Within DFT-r2SCAN, nitrogen substituting for oxygen together with added hydrogen near the amorphous Al2O3/amorphous InGaZnO4 interface (0.6 Å into the amorphous InGaZnO4 from interface 2) (remark: one site in one model; includes a wider rearrangement of the stack; not checked against measurements) is found to have a binding energy (positive if bound) relative to interstitial H 4.7 Å into the amorphous InGaZnO4 (Fermi level at the CBM of amorphous InGaZnO4) of 1.02 eV.